| crystal | symmetry | case | functional | remark | result |
|---|---|---|---|---|---|
| CF3CO adsorbed on Rh(111) with an N precoverage of 4.0 nm⁻² | - | 1.01 nm² cell | rev-vdW-DF2 | - | shortest O-Rh distance (adsorbate O, surface Rh) 2.08 angstrom; shortest C-Rh distance (adsorbate C, surface Rh) 2.11 angstrom; length of the O–C bond in the adsorbed state 1.28 angstrom; C–C bond length in the adsorbate 1.55 angstrom; largest C-F bond length inside the adsorbate 1.36 angstrom |
| a-In–Ga–Zn–O with cation ratio In:Ga:Zn = 1:3:6 | - | Ga atom (neighbours O at 1.85, 1.91 and 1.92 Å; nearest metal Ga at 3.11 Å; 1.71 Å from the defect) with the most spin in its sphere at an O vacancy (charge +1; the missing O was bonded to 1 In, 2 Ga and 1 Zn; nearest metals Ga at 1.7 Å, Zn at 2.2 Å, In at 2.6 Å, Ga at 2.8 Å and Ga at 3.1 Å) | r2SCAN | a learned potential made the glass; this form is never the stable one in HSE06 | s-channel spin population in the atom's projector augmented-wave sphere 0.117 electrons; spin-up minus spin-down p occupancy of the atom's PAW sphere 0.093 electrons; d-projected spin population within the atomic PAW sphere 0.006 electrons |
| ruthenium on the Ni sublattice at the Σ3 (112)[1-10] symmetric tilt grain boundary in NiAl with the CsCl structure | - | 4.98 solute atoms per nm² | PBEsol + Landauer transport | the same calculation in r2SCAN missed its lab check on pure metals' clean boundaries; may not be converged | increase in resistance-area product over the clean boundary 0.374 fΩ m²; areal resistance 0.655 fΩ m²; R̄ 40.7 %; Landauer conductance per unit cross-sectional area 0.6222 ×10¹⁵ S/m² |
| Ga-doped wurtzite AlN with Ga on 33.3% of cation sites | - | stress-free, one quasi-random Al32Ga16N48 cell | r2SCAN | the same calculation in HSE06 missed its lab check | theoretical electronic band gap (counting any defect levels) 3.9 eV |
| dissociative ionization of gas-phase Si(O)H(OH) by electron impact to give SiH(OH)⁺ + O + 2e⁻ | - | - | CCSD(T)//ωB97X-D3(BJ) | not checked against measurements | E_th (thermochemical, 0 K) 15.04 eV |
| bare Si(100) slab with p(2×2) dimer buckling | - | Si atom (in C3H9Si; bonded to 3 C, and to Si of the surface) of the adsorbed product of the step SiMe3Cl → SiMe3* + Cl*, coverage 0.85 per nm² | r2SCAN ΔSCF on r2SCAN+rVV10 geometries | not checked against measurements; the product may have lower forms | Si 2p3/2 binding energy shift relative to Si bonded to 3 C and one Cl in gas-phase SiMe3Cl -2.09 eV; initial-state part of the Si 2p3/2 shift (relative to Si bonded to 3 C and Cl in gaseous SiMe3Cl) -0.07 eV; final-state (screening) part of the Si 2p3/2 shift (relative to Si bonded to 3 C and Cl in gaseous SiMe3Cl) -2.02 eV |
| NiO2 | R-3m | - | optB88-vdW//rev-vdW-DF2 | not checked against measurements | formation energy from the elements -0.9 eV/atom |
| low-k organosilicate glass (SiCOH) with a 1:1 CH3:Si ratio (Si22C22O33H66 supercell) | - | reaction Si-CH3 + HCl → Si-Cl + CH4 of one molecule with one Si-CH3 bond, at one 1.85 Å bond picked for a low product, with the attacked Si bonded to 2 O and 2 C, and the leaving C to 3 H and 1 Si at angles of 110°, 111° and 112° to the bond | r2SCAN+rVV10 | this method missed its lab check on reaction energies; the glass is a bond-switching model | reaction free energy ΔG (T = 25 °C, p = 1 bar for each gas, byproduct desorbed into the gas) -1.15 eV; reaction free energy ΔG (T = 400 °C, p = 1 bar for each gas, byproduct desorbed into the gas) -1.10 eV; reaction free energy ΔG (T = 900 °C, p = 1 bar for each gas, byproduct desorbed into the gas) -1.02 eV |
| gas-phase reaction TaCl4(NEt2) → TaCl3(NEt2) + Cl | - | - | PBE0-D3(BJ) | - | bond dissociation enthalpy, ΔH_298 364.1 kJ/mol; reaction entropy at 298 K and 1 bar 148 J/(mol K) |
| a-In–Ga–Zn–O with cation ratio In:Ga:Zn = 5:1:3 | - | O atom (bonded to 2 In and 2 Zn at 1.92 to 2.34 Å), defect-free, quenched sample 1 | LAK on r2SCAN geometries | such values missed their lab check; a learned potential made the glass | nuclear quadrupole coupling constant C_Q of ¹⁷O -3.02 MHz |
| zinc blende GaN with Zn on 25% of the cation sites and Hf on 25% of the cation sites | - | stress-free, one quasi-random Ga24Zn12Hf12N48 cell | r2SCAN | not checked against measurements | ΔE relative to wurtzite 29.6 meV per formula unit |
| MgO | Fm-3m | P on O's site, charge +2, spin 1/2, about C2 symmetry, nucleus: Mg with 5 O at 1.93 to 2.18 Å and 1 P at 2.41 Å, 2.41 Å from the atom with the most spin, mean of 2 alike | HSE06 | this charge is never the stable one; the isotropic part lacks core polarization | smallest-magnitude principal value of the ²⁵Mg hyperfine tensor -7.07 MHz; intermediate-magnitude principal value of the ²⁵Mg hyperfine tensor -7.08 MHz; largest-magnitude ²⁵Mg A-tensor eigenvalue -13.2 MHz |
| rock-salt LuS | - | r2SCAN structure | PBEsol | - | ρ₀λ product (constant mean free path approximation) 9.35 ×10⁻¹⁶ Ω m² |
| wurtzite GaN | - | potassium substituting for gallium, net spin 2 μB at charge 0 and 1 μB at charge -1 | DD-r2SCAN | the spin is unsure; such values missed their lab check | energy released on relaxing charge state 0 from the equilibrium geometry of charge state -1 to its own 0.65 eV; mean number of phonons emitted (Huang–Rhys factor) on relaxing in charge state 0 from the charge -1 geometry 18; effective phonon frequency ħΩ for charge state 0 in the 0/-1 configuration coordinate diagram 30 meV; energy released on relaxing charge state -1 from the equilibrium geometry of charge state 0 to its own 0.69 eV; mean number of phonons emitted (Huang–Rhys factor) on relaxing in charge state -1 from the charge 0 geometry 18; effective phonon frequency ħΩ for charge state -1 in the 0/-1 configuration coordinate diagram 33 meV |
| a-Si3N4 surface bearing 4.3 NH2 groups and 4.3 NH groups per nm² | - | reaction [C4H7O2]* + Ru(tmm)(CO)3 → [C4H7O2]Ru(tmm)(CO)2* + CO (Ru(tmm)(CO)3 = tricarbonyl(trimethylenemethane)ruthenium) at a full inhibitor layer of butanoic acid (bound by nPrCOOH + NH2* → C4H7O2* + NH3; 4.3 per nm²), less one molecule per cell,, 1.16 nm² cell | ωB97M-V//r2SCAN+rVV10 | not checked against measurements; an unconfirmed saddle; its edge-sharing tetrahedra may be unusually reactive; one patch of a glass that a learned potential made; the slab has a lower form | transition-state energy referenced to the reactants at infinite separation 1.34 eV; activation energy from the adsorbed state 2.00 eV |
| clean tungsten (110) surface | - | reaction 2 SiC4H11O3* → SiC4H10O3* + C4H10 + SiH2O3* at a full inhibitor layer of butyltrihydroxysilane (bound by Si(nBu)(OH)3 → SiC4H11O3* + ½ H2; 5.4 per nm²), 1.48 nm² cell | optB88-vdW//r2SCAN+rVV10 | r2SCAN+rVV10 missed its lab check on layers' densities and losses; other bonds change too; the products may lie far above their lowest places | reaction energy ΔE, products in the adsorbed state -0.28 eV |
| GaEt3 adsorbed on bare Ti(0001) | - | coverage 0.84 per nm², intact | vdW-DF2 | at best metastable, as a reacted form is lower in r2SCAN+rVV10 | shortest adsorbate–surface C–Ti distance 2.16 angstrom |
| adsorbate-free Ir(111) | - | surface Ir atom (bonded to 9 Ir, and to C of the adsorbate; 0.1 Å above the adsorbate-free surface's top heavy atom) beside the adsorbed product of the step GaMe3 → GaMe2* + Me*, coverage 0.98 per nm² | RPBE ΔSCF on r2SCAN+rVV10 geometries | its lab check passed, but had no case like this; the product may have lower forms | E_B(Ir 4f7/2) (E_F = 0, calibrated to one experimental line) 60.48 eV; XPS chemical shift of Ir 4f7/2 from the substrate component -0.32 eV |
| a-In–Ga–Zn–O with cation ratio In:Ga:Zn = 4:1:1 | - | O atom (bonded to 2 In and 2 Zn at 1.93 to 2.29 Å), defect-free, quenched sample 1 | r2SCAN | such values missed their lab check; a learned potential made the glass | nuclear quadrupole coupling constant C_Q of ¹⁷O -2.11 MHz; quadrupolar asymmetry 0.20 |
| AlB2-type TaB2 | - | - | r2SCAN | not checked against measurements | Ta p contribution to the projected density of states at the Fermi level 1 %; Ta d contribution to the projected density of states at the Fermi level 69 %; B-s fraction of the projected DOS at the Fermi energy 2 %; B p contribution to the projected density of states at the Fermi level 28 % |
| 3C-SiC (space group F-43m) doped with 3.0×10²¹ cm⁻³ Ga occupying 6.25% of the Si sites | - | periodic array of neutral dopants, at the undoped r2SCAN lattice | r2SCAN | not checked against measurements | SOC correction to E_V − E_F in a rigid-band model of the pristine host at equal hole density 0.005 eV |
| a free-standing (011) film of 8 cation layers cut from polar orthorhombic (Pca21) HfO2 | - | polar axis c, with 5 H2O taken up on each face per 37 Å² cell | r2SCAN+rVV10 | not checked against measurements | mean cation Bader charge Q_B in cation layer 7 from the positively polarised surface 2.66 e; mean cation Bader charge Q_B in cation layer 8 from the positively polarised surface 2.68 e |
| yttrium- and fluorine-doped TiO2 anatase (1 Y in place of titanium and 1 F in place of oxygen in 16 formula units) | - | lowest arrangement found, stress-free, space group Pm | HSE06 on r2SCAN+rVV10 geometries | not checked against measurements | theoretical electronic band gap 3.7 eV |
| one In atom on free-standing monolayer 1T-ZrS2 with two S vacancies, one in each face and as close as they can be | - | where it lands | r2SCAN+rVV10 | - | Bader charge on the In atom 0.38 e; shortest In–S interatomic distance 2.93 angstrom; shortest In–Zr interatomic distance 3.40 angstrom |
| zinc-blende AlAs | - | lithium substituting for aluminum, charge -2, no free-carrier scattering, 1e20 defects/cm³ | r2SCAN + T-matrix and Boltzmann transport | this method missed its lab check on dopants that give free carriers; the defect's scattering is probably a little low; the change in the bonds probably reaches beyond the atoms calculated | κ_L (300 K, defect IFC perturbation only) 37.6 W/(m·K) |
| single gas-phase pair of neutral K and Cd atoms | - | lowest electronic state found, head-on collision, by centre-of-mass energy | scalar-relativistic MP2 | not checked against measurements | apsis of the collision at 1 eV 2.569 angstrom; apsis of the collision at 3 eV 2.183 angstrom; apsis of the collision at 10 eV 1.752 angstrom; apsis of the collision at 30 eV 1.410 angstrom; apsis of the collision at 100 eV 1.081 angstrom; apsis of the collision at 300 eV 0.823 angstrom |
| clean ruthenium (0001) surface | - | tricarbonyl(trimethylenemethane)ruthenium adsorbed, 1.01 nm² cell | optB88-vdW//r2SCAN+rVV10 | not checked against measurements; the adsorbed molecule has a nearly broken bond | molecular adsorption energy (negative if bound) -3.20 eV |
| ordered Hf0.5Zr0.5O2 | Pc | hydrogen in an interstitial position, polar orthorhombic phase, Hf and Zr in alternate (001) planes, charge -1, atom: O with 2 Hf at 2.07 to 2.26 Å, 2 Zr at 2.13 to 2.49 Å and 2 O at 2.52 Å, 2.1 Å from the defect | r2SCAN | - | QTAIM atomic charge of O in the ground state -1.33 e; change in O Bader charge relative to the perfect crystal -0.01 e |
| amorphous phase of Si2N2O | - | one H2 molecule, at one cell's lowest site, centred 2.73 Å from the nearest atom of the undisturbed glass, closest contact H to O 2.57 Å, at rest | r2SCAN+rVV10 | a learned potential made the glass | highest harmonic frequency of the guest (host atoms fixed) 4350 cm⁻¹; 2nd largest harmonic wavenumber of the guest species with the host immobilized 380 cm⁻¹; harmonic wavenumber ν̃ of the 3rd highest guest mode in a rigid glass matrix 330 cm⁻¹; 4th highest harmonic vibrational wavenumber of the guest in the rigid glass 330 cm⁻¹; 5th highest harmonic vibrational wavenumber of the guest in the rigid glass 250 cm⁻¹; 6th highest harmonic vibrational wavenumber of the guest in the rigid glass 170 cm⁻¹ |
| single Pb atom on free-standing graphene with a mono-H-terminated divacancy (4 rim atoms, one H each) | - | where it lands, in a periodic sheet of 74 atoms | r2SCAN+rVV10 | - | electron work function at the surface on the atom's side 3.78 eV |
| aqueous half-reaction [V(OH)(H2O)5]²⁺ + H⁺ + e⁻ ⇌ [V(H2O)6]²⁺ | - | - | r2SCAN-D4/SMD//B3LYP-D4 with no outer waters | the same calculation in ωB97M-V/SMD missed its lab check; the method's mean absolute error on like measurements is 0.26 V | standard redox potential (vs. SHE) -0.08 V |
| hydroxylated α-Al2O3(0001), with 15.3 bridging OH per nm² | - | surface Al atom (bonded to 5 O; 1.4 Å below the adsorbate-free surface's top heavy atom) beside intact adsorbed AlMe, coverage 0.73 per nm² | HSE06 ΔSCF on r2SCAN+rVV10 geometries | its lab check passed, but had no case like this; its calibration, in a metal, may not carry over; at best metastable, as a reacted form is lower; a bond of the surface opens | Al 2p3/2 binding energy (referenced to the vacuum level of the adsorbate-free surface, calibrated to one measured line) 77.87 eV |